First-principles data

DD-r²SCAN predicts that the N_Si defect in zinc-blende Si0.5Ge0.5 (ordered-alloy cell, N↑ − N↓ equivalent to 0 μB with defect charge +1 and 1 μB with defect charge 0) has a configuration coordinate displacement ΔQ for the +1/0 transition of 0.68 amu^½ Å and a largest atomic displacement between the +1 and 0 charge states of 0.02 Å.
hybrid DFT (HSE06) predicts that Br on O's site in α-Al2O3 in R-3c (net spin 1 μB at charge +4 and 2 μB at charge +3, in a metastable form at charge +3) (remark: it has rearranged away from the named sites; one charge is never the lowest (negative U); the spin is unsure; an unsure charge correction) has a configuration coordinate displacement ΔQ for the +4/+3 transition of 3.50 amu^½ Å and a largest atomic displacement between the +4 and +3 charge states of 0.36 Å.
HISS predicts that H_i-Mg_Si in alpha-quartz SiO2 in P3221 (spin-polarized, total moment 0 μB at charge state +1 and 1 μB at charge state 0, not the lowest-energy structure but a metastable one at charge state 0) (remark: it has rearranged away from the named sites) has a configuration coordinate displacement ΔQ for the +1/0 transition of 10.03 amu^½ Å and a largest atomic displacement between the +1 and 0 charge states of 1.09 Å.
DFT (r2SCAN) predicts that the O_i defect in GaN (spin-polarized, total moment 1 μB at charge state -1 and 0 μB at charge state -2, not the lowest-energy structure but a metastable one at charge state -2) (remark: one charge is never the lowest (negative U)) has a configuration coordinate displacement ΔQ for the -1/-2 transition of 2.84 amu^½ Å and a largest atomic displacement between the -1 and -2 charge states of 0.42 Å.
HISS gives the Re_Zr defect in monoclinic ZrO2 in P21/c (total magnetic moment 2 μB for q = +1 and 3 μB for q = 0) a configuration coordinate displacement ΔQ for the +1/0 transition of 4.17 amu^½ Å and a largest atomic displacement between the +1 and 0 charge states of 0.44 Å.
DFT (r2SCAN) gives the C_i defect in β-Ga2O3 in C2/m (total magnetic moment 0 μB for q = +4 and 1 μB for q = +3) (remark: one charge is never the lowest (negative U)) a configuration coordinate displacement ΔQ for the +4/+3 transition of 2.87 amu^½ Å and a largest atomic displacement between the +4 and +3 charge states of 0.24 Å.
DFT (r2SCAN) gives the Rh_i defect in 4H-SiC (total magnetic moment 1 μB for q = 0 and 0 μB for q = -1) a configuration coordinate displacement ΔQ for the 0/-1 transition of 3.85 amu^½ Å and a largest atomic displacement between the 0 and -1 charge states of 0.38 Å.
hybrid DFT (HSE06) predicts that the Ir_i defect in monoclinic HfO2 in P21/c (spin-polarized, total moment 1 μB at charge state 0 and 0 μB at charge state -1, not the lowest-energy structure but a metastable one at charge state -1) (remark: one charge is never the lowest (negative U)) has a configuration coordinate displacement ΔQ for the 0/-1 transition of 3.69 amu^½ Å and a largest atomic displacement between the 0 and -1 charge states of 0.27 Å.
hybrid DFT (HSE06) predicts that Sn_Si-S_Si in Si (total magnetic moment 0 μB for q = +2 and 1 μB for q = +1) has a configuration coordinate displacement ΔQ for the +2/+1 transition of 0.69 amu^½ Å and a largest atomic displacement between the +2 and +1 charge states of 0.04 Å.
hybrid DFT (HSE06) predicts that oxygen interstitial near the heterointerface of an amorphous Al2O3 film on amorphous InGaZn4O7 (5.4 Å deep in the amorphous Al2O3 measured from interface #2, number of bonds: 1 to O for charge +2 e, 4 to Al for charge -2 e) (remark: one site in one model; one charge is only metastable; the glass itself may hold the carrier; the defect moves or rebonds away from this site; its depth differs with its charge; this method missed its lab check; includes rebonding) has a configuration coordinate displacement ΔQ for the 0/-1 transition of 18.8 amu^½ Å.
HISS gives the Au_Ge defect in Ge (total magnetic moment 0 μB for q = -1 and 1 μB for q = -2) (remark: the spin is unsure) a configuration coordinate displacement ΔQ for the -1/-2 transition of 2.38 amu^½ Å and a largest atomic displacement between the -1 and -2 charge states of 0.09 Å.
hybrid DFT (HSE06) predicts that the Be_C defect in cubic diamond (C) (total magnetic moment 3 μB for q = +1 and 2 μB for q = 0) (remark: the spin is unsure) has a configuration coordinate displacement ΔQ for the +1/0 transition of 0.42 amu^½ Å and a largest atomic displacement between the +1 and 0 charge states of 0.08 Å.